formula  symmetry  system  functional  remark  result
a-InGaZnO₄ at a low density of 4.75 g/cm³  -  Zn atom (bonded to 4 O at 1.89 to 2.11 Å), defect-free, quenched sample 4  HSE06 on r2SCAN geometries  such values missed their lab check; a learned potential made the glass  C_Q(⁶⁷Zn) -32.6 MHz
α-quartz silica  P3₂21  carbon incorporated on the silicon sublattice, charge +1, C1 symmetry  PBEsol at r2SCAN's lattice  -  ⟨d(C–O)⟩ over 3 O neighbors of the defect C 1.286 Å